DFT results

According to rev-vdW-DF2, tetragonal divanadium phosphide (I4/mcm) (remark: doubtful: it includes the strain energy of another functional's geometry) has a ΔEf of -0.66 eV per atom.
At the HSE06 hybrid DFT level, orthorhombic ordered Cu₂Cd₀.₅Hg₀.₅Cl₄ (Amm2) shows a ΔEf of -0.76 eV per atom.
According to rVV10, C5FeSe5 (C2/c) has a ΔEf of 0.92 eV per atom.
According to vdW-DF3-opt2, Zr2MoSiC4 (P3m1) has a ΔEf of 0.06 eV per atom.